DFT results

MnAg2GeS4 (I-4); PBEsol+DMFT; largest lasting moment of a d shell in the paramagnet: 4.750 μB; largest instantaneous moment of a d shell: 4.778 μB
SrGeOSe2 (P212121); DFT-HSE06; lattice constant a: 4.770 Å; lattice constant b: 8.378 Å; lattice constant c: 12.73 Å; density: 4.363 g/cm³; mean distance to the nearest neighbour: 2.141 Å; shortest distance between two atoms: 1.796 Å; vs experiment: density = 4.6 g/cm³ (orthorhombic, X-ray diffraction)